Calculated properties

According to optB88-vdW on rev-vdW-DF2 geometries, an ordered monolayer of the amine C18H39N (R-NH2 → RNH2*, R = octadecyl) on clean gold (111) surface (remark: this kind of calculation missed its lab check; without the herringbone reconstruction; at one density or more, not every molecule is bonded to the surface) has a surface density that minimises the energy per adsorbed molecule (3.92, 4.58 and 5.49 compared) of 5.49 molecules/nm².
According to optB88-vdW on rev-vdW-DF2 geometries, an ordered monolayer of the alcohol C8H18O (R-OH → RO* + ½ H2, R = octyl) on clean iridium (111) surface (remark: this kind of calculation missed its lab check) has a surface density that minimises the energy per adsorbed molecule (3.93, 4.49 and 5.24 compared) of 3.93 molecules/nm².